Calculated properties

non-crystalline SiO2 with 4.1 surface OH per nm², reaction O-H* + SiMe3(NC4H8) → O-SiMe2(NC4H8)* + CH4 (first ligand exchange), cell cross-section 1.45 nm² parallel to the surface
functional: rev-vdW-DF2//r2SCAN+rVV10
remark: not checked against measurements; one patch of a glass that a learned potential made; the reference surface relaxed to a lower form
ΔE_ads before reaction (negative if bound): -1.11 eV
overall reaction energy, from separated reactants to separated products: -1.70 eV
best-site reaction energy including product desorption, from separated reactants to separated products (best of the sites found): -2.21 eV
reaction energy to the adsorbed product state, referenced to the separated reactants, before desorption: -1.80 eV
E_des of the gaseous product: 0.10 eV

β-phase Si3N4(0001) with surface group densities of 6.0 nm⁻² (NH2) and 6.0 nm⁻² (NH), reaction N-MoF5* + N2H4 → N-MoF4(NHNH2)* + HF (co-reactant's ligand exchange; following N-H* + MoF6 → N-MoF5* + HF; the grafted Mo is bonded to one N of the surface; one surface proton has also moved), cell cross-section 1.50 nm² parallel to the surface
functional: r2SCAN+rVV10
remark: not checked against measurements
ΔE_ads before reaction (negative if bound): -0.85 eV
overall reaction energy, from separated reactants to separated products: 0.11 eV
best-site reaction energy including product desorption, from separated reactants to separated products (best of the sites found): 0.02 eV
reaction energy to the adsorbed product state, referenced to the separated reactants, before desorption: -0.68 eV
E_des of the gaseous product: 0.79 eV

α-AlF3(01-12) with one added AlF3 unit, ligand transfer F* + HBr → Br* + HF, which hands Br to the added Al atom (originally bonded to 5 F), 1.92 nm² cell
functional: RPBE//r2SCAN+rVV10
remark: not checked against measurements
adsorption energy of the reactant in the initial state, negative when bound: -0.25 eV
net reaction energy including product desorption, relative to the separated reactants: 0.34 eV
reaction energy to the adsorbed products, referenced to the separated reactants, excluding desorption: 0.31 eV
desorption energy (E_des) of the gas-phase product: 0.02 eV

bare InP(110), reaction H2O(g) → OH* + H* (dissociative adsorption; OH goes to the In atom and H to the P atom) at two top atoms that surface each other across a trough (bare In and bare P), calculated in a cell of 1.47 square nanometers
functional: HSE06-D3(BJ)//r2SCAN+rVV10
remark: not checked against measurements
pre-reaction adsorption energy (negative = energetically favorable): -0.93 eV
product energy relative to the isolated reactants: -0.14 eV

Si(100)-(2×1), with one H on each dimer atom, etch step (*Si)2(*SiH)SiH + NH3(g) → (*Si)(*SiH)SiH(NH2) + *SiH (NH3 breaking the Si-Si back bond), 1.18 nm² cell
functional: ωB97M-V//r2SCAN+rVV10
remark: not checked against measurements
adsorption energy of the reactant in the initial state, negative when bound: -0.31 eV
ΔE_rxn (separated reactants → product): 0.22 eV

MgO(100) at zero adsorbate coverage, ligand transfer O* + Hacac → O-H* + acac*, which hands acac to a top Mg atom (originally bonded to 5 O), simulation cell with a 1.41 nm² cross-section parallel to the surface
functional: HSE06-D3(BJ)//r2SCAN+rVV10
remark: not checked against measurements
adsorption energy of the reactant in the initial state, negative when bound: -1.07 eV
ΔE_rxn (separated reactants → product): -1.56 eV

Ge(111) surface with H termination, reaction Si3H8(g) + H* → Si2H5* + SiH4(g) (exchange with a surface group; the molecule's Si atom gives one of its own H atoms to the leaving group, and takes the surface's) at a surface Ge atom, cell cross-section 1.25 nm² parallel to the surface
functional: ωB97M-V//r2SCAN+rVV10 with a CCSD(T) cluster correction
remark: not checked against measurements
ΔE_ads before reaction (negative if bound): -0.40 eV
overall reaction energy, from separated reactants to separated products: -0.60 eV
reaction energy to the adsorbed product state, referenced to the separated reactants, before desorption: -0.82 eV
E_des of the gaseous product: 0.22 eV

clean Si0.75Ge0.25(001)-2×1, strained to the lattice of Si (−1.0%), reaction SiH4(g) → SiH3* + H* (dissociative adsorption) at the two atoms of one dimer (bare Si and bare Si), 2.36 nm² cell
functional: rev-vdW-DF2//r2SCAN+rVV10
remark: not checked against measurements; one random arrangement of the alloy
ΔE_ads before reaction (negative if bound): -0.39 eV
reaction energy ΔE, separated reactants → product: -1.96 eV

(001)-oriented SnF4 surface, ligand transfer F* + SiHCl(CH3)2 → Cl* + SiHF(CH3)2, which hands Cl to a top Sn atom (originally bonded to 6 F), simulation cell with a 1.65 nm² cross-section parallel to the surface
functional: r2SCAN+rVV10
remark: not checked against measurements
adsorption energy of the reactant in the initial state, negative when bound: -0.44 eV
net reaction energy including product desorption, relative to the separated reactants: -0.69 eV
reaction energy to the adsorbed products, referenced to the separated reactants, excluding desorption: -1.23 eV
desorption energy (E_des) of the gas-phase product: 0.55 eV

otherwise H-terminated Si(001)-(2×1), reaction SiHCl3(g) → SiCl3* + H* (dissociative adsorption) at the two atoms of one dimer (bare Ge and bare Ge), cell cross-section 2.36 nm² parallel to the surface
functional: HSE06-D3(BJ)//r2SCAN+rVV10
remark: not checked against measurements
ΔE_ads before reaction (negative if bound): -0.54 eV
reaction energy ΔE, separated reactants → product: -2.19 eV

bilayer-stepped 4H-SiC(0001), otherwise H-saturated, reaction H(g) + Cl* → HCl(g) (abstraction by a radical) at a surface C atom at a step's edge, with an H-terminated C neighbour, 2.62 nm² supercell
functional: HSE06-D3(BJ)//r2SCAN+rVV10
remark: not checked against measurements
ΔE_ads before reaction (negative if bound): -0.02 eV
overall reaction energy, from separated reactants to separated products: -1.24 eV
reaction energy to the adsorbed product state, referenced to the separated reactants, before desorption: -1.44 eV
E_des of the gaseous product: 0.20 eV

clean GaP(001)-2×4 with mixed dimers, reaction AsH3(g) → AsH2* + H* (dissociative adsorption; AsH2 goes to the Ga atom and H to the P atom) at the two atoms of one dimer (bare Ga and bare P), 2.36 nm² cell
functional: ωB97M-V//r2SCAN+rVV10
remark: not checked against measurements
ΔE_ads before reaction (negative if bound): -0.52 eV
reaction energy ΔE, separated reactants → product: -1.12 eV

non-crystalline HfO2 with 6.7 surface OH per nm², reaction O-H* + Ti(OiPr)4 → O-Ti(OiPr)3* + iPrOH (first ligand exchange), cell cross-section 1.19 nm² parallel to the surface
functional: RPBE//r2SCAN+rVV10
remark: not checked against measurements; one patch of a glass that a learned potential made
ΔE_ads before reaction (negative if bound): 0.74 eV
overall reaction energy, from separated reactants to separated products: 0.28 eV
best-site reaction energy including product desorption, from separated reactants to separated products (best of the sites found): 0.34 eV
reaction energy to the adsorbed product state, referenced to the separated reactants, before desorption: 0.71 eV
E_des of the gaseous product: -0.43 eV

fluorinated wurtzite ZnO (10-10) surface with an F coverage of 11.9 nm⁻², etch step *ZnF2 + HF(g) → *ZnF2-F + H (on 1 O) (HF splitting its H-F bond), simulation cell with a 1.34 nm² cross-section parallel to the surface
functional: HSE06-D3(BJ)//r2SCAN+rVV10
remark: not checked against measurements; the surface is metastable, as it has a lower form
adsorption energy of the reactant in the initial state, negative when bound: -0.43 eV
ΔE_rxn (separated reactants → product): -0.80 eV

clean (2×2)-reconstructed GaAs(111)A surface, reaction In(CH3)3(g) → In(CH3)2* + CH3* (dissociative adsorption; In(CH3)2 goes to the As atom and CH3 to the Ga atom) at two bonded surface atoms (bare Ga and bare As), cell cross-section 1.66 nm² parallel to the surface
functional: RPBE//r2SCAN+rVV10
remark: not checked against measurements
ΔE_ads before reaction (negative if bound): 0.23 eV
reaction energy ΔE, separated reactants → product: -0.31 eV

HfF4(100), ligand transfer F* + BBr3 → Br* + BFBr2, which hands Br to a top Hf atom (originally bonded to 6 F), 1.52 nm² cell
functional: r2SCAN+rVV10
remark: not checked against measurements
adsorption energy of the reactant in the initial state, negative when bound: -0.73 eV
net reaction energy including product desorption, relative to the separated reactants: -0.45 eV
reaction energy to the adsorbed products, referenced to the separated reactants, excluding desorption: -0.67 eV
desorption energy (E_des) of the gas-phase product: 0.22 eV